First-principles data

SrPdZnSn$_{2}$, film with its surfaces parallel to the (100) planes, ca. 9 Å thick, in the ordered crystal's own setting, outermost Pd sites occupied by Au by HSE12s+SOC -> vacuum work function 4.08 eV
Fe$_{5}$Si in Cmmm, no. 65, (010) surface, d$_{slab}$ = 11.8 Å by GGA-PBEsol -> vacuum work function 5.20 eV
YPdGa in Pnma, (001) surface, 3.8 Å film by r²SCAN+SOC -> vacuum work function 2.80 eV
ZrVSe$_{4}$ in P2/m, no. 10, two-dimensional structure, 2-layer by HISS -> vacuum work function 6.63 eV
TiRhCu in I4mm, (110) surface, 8.9 Å film by vdW-DF3-opt2 -> vacuum work function 4.75 eV
FePd6Zn5 in C2/m, (100) surface, 19.6 Å film by GGA-PBEsol -> vacuum work function 4.87 eV
Ti$_{2}$Nb$_{2}$In, film with its surfaces parallel to the (010) planes, around 11 Å in thickness, indices relative to the ordered structure's axes by HISS -> vacuum work function 4.11 eV
BaRh$_{2}$Sb in R-3m, no. 166, (11-20) surface, d$_{slab}$ = 9.0 Å by GGA-PBEsol -> vacuum work function 3.47 eV
CaAg$_{2}$Ga in R-3m, no. 166, (10-10) surface, d$_{slab}$ = 3.9 Å by HISS -> vacuum work function 3.32 eV
MgRuIrGe in F-43m, no. 216, (110) surface, d$_{slab}$ = 6.4 Å by GGA-PBEsol -> vacuum work function 4.43 eV
TiNi$_{5}$, film with its surfaces parallel to the (010) planes, film thickness ~10 Å by optB86b-vdW -> vacuum work function 4.82 eV
HfNb2CN2 in I4mm, (110) surface, 6.7 Å film by HSE (remark: doubtful) -> vacuum work function 2.60 eV
Rh$_{5}$CuAl$_{4}$ in P4/mmm, no. 123, (110) surface, d$_{slab}$ = 6.3 Å by HISS -> vacuum work function 4.80 eV
MgHf$_{5}$N$_{6}$ in C2/m, no. 12, (010) surface, d$_{slab}$ = 4.7 Å by vdW-DF2 -> vacuum work function 3.57 eV
Ru$_{4}$RhAl$_{5}$ in P4/m, no. 83, (110) surface, d$_{slab}$ = 9.4 Å by GGA-PBEsol -> vacuum work function 4.28 eV
Pt$_{3}$In in P6$_{3}$/mmc, no. 194, (0001) surface, d$_{slab}$ = 9.2 Å by r²SCAN -> vacuum work function 5.16 eV
Ba$_{9}$In$_{4}$ in I4/m, no. 87, (101) surface, d$_{slab}$ = 16.2 Å by DFT-LDA -> vacuum work function 0.83 eV
Hf4CuP in P4/mcc, (101) surface, 8.1 Å film by r²SCAN -> vacuum work function 3.65 eV
V4GaS8 in F-43m, (001) surface, 4.8 Å film by GGA-PBEsol -> vacuum work function 5.22 eV
SrLaAu$_{3}$ in Cmcm, no. 63, (001) surface, d$_{slab}$ = 6.9 Å by HSEsol -> vacuum work function 3.18 eV
Ti$_{2}$NbZn in I4/mmm, no. 139, (100) surface, d$_{slab}$ = 3.9 Å by GGA-PBEsol -> vacuum work function 4.07 eV
Nb$_{4}$VIr$_{5}$ in P4/mmm, no. 123, (110) surface, d$_{slab}$ = 6.0 Å by rev-vdW-DF2 -> vacuum work function 4.81 eV
Nb$_{3}$Rh$_{7}$ in C2/m, no. 12, (100) surface, d$_{slab}$ = 13.7 Å by HSE12s -> vacuum work function 3.98 eV
orthorhombic Cu$_{2}$GeSe$_{3}$, (010) surface, d$_{slab}$ = 5.8 Å by r²SCAN+D3(BJ) -> vacuum work function 4.89 eV